formula & space group & system & theory & remark & result & measured \\
\hline
TiNbSn2As2 & P4mm & - & GGA-PBEsol & - & bulk modulus B 115 GPa & - \\
In$_{5}$PSb$_{4}$ & I$\bar{4}$ & - & optPBE-vdW & without LO-TO splitting & highest Γ-point phonon frequency 273 cm-1 & - \\
TaNbNi$_{2}$Ga$_{2}$ & P$\bar{4}$m2 & - & LDA & - & ΔH$_{mix}$ relative to TaNiGa (F$\bar{4}$3m) and NbNiGa (F$\bar{4}$3m) -0.313 meV/atom & - \\
LiNi2IO6 & R3 & - & HSE06 & - & theoretical lowest direct bandgap 3.823 eV; maximum local spin moment 1.745 μB & - \\
Ga$_{4}$AlN$_{4}$As & I$\bar{4}$m2 & at 20 GPa & r²SCAN+SOC & - & theoretical electronic band gap 0.0 eV & - \\
PbTe & P4$_{2}$/mnm & on the lattice of HgTe & HSE06 & - & theoretical electronic band gap 0.0 eV & unstrained PbTe (Fm-3m): band gap = 0.32 eV (direct) \\
Ni$_{6}$CoSb & P$\bar{6}$m2 & - & GGA-PBEsol & - & ΔE$_{f}$ 0.0 eV/atom & - \\
HgSb2Se2Cl2 & C2/m & - & PET-OMAD-S+D3(BJ) (machine-learned potential) & - & Hill shear modulus 11.00 GPa; Young's modulus (Voigt–Reuss–Hill average) 29.56 GPa; polycrystalline Poisson's ratio ν (Hill average) 0.343; polycrystalline longitudinal sound velocity 2.700 km/s; shear sound speed (polycrystalline) 1.319 km/s; elastic Debye temperature θ$_{D}$ 150.4 K & - \\
Mg$_{3}$Y$_{2}$Sc & P4/mmm & - & PET-OMAD-S (machine-learned potential) & - & atomic volume 25 A^3/atom & - \\
LuGaB$_{2}$O$_{6}$ & R$\bar{3}$ & - & GGA-PBEsol & - & harmonic mean of the directional hole effective masses 1.779 mₑ; Hill shear modulus 82.26 GPa; Young's modulus (Voigt–Reuss–Hill average) 213.7 GPa; maximum phonon frequency at Γ (simulation cell) 1226 cm-1; ΔH$_{mix}$ relative to LuBO$_{3}$ (R$\bar{3}$c) and GaBO$_{3}$ (R$\bar{3}$c) -2.368 meV/atom; polycrystalline Poisson's ratio ν (Hill average) 0.299 & - \\
SrGaAs & P3m1 & - & r²SCAN & - & electron effective mass m* 0.31 mₑ & - \\
InScAl3N5 & R3m & - & r²SCAN & - & static dielectric constant ε$_{0}$ 10 & - \\
KBrCl2 & R-3m & - & r²SCAN & - & ΔE$_{f}$ -1.2 eV/atom & - \\
AgRbK2OI2 & I4mm & - & PET-MAD-S 1.6 (machine-learned potential) & - & minimum optical phonon frequency ω$_{min}$ at the Γ point (imaginary modes negative) 14.72 cm-1 & - \\
Ti$_{2}$GeC & R$\bar{3}$m & - & vdW-DF3-opt1 & - & atomic volume 13 A^3/atom & - \\
PdAl$_{2}$ & Fm$\bar{3}$m & +1.2% biaxial strain in the (001) plane & HSE06 & - & atomic volume 17 A^3/atom & - \\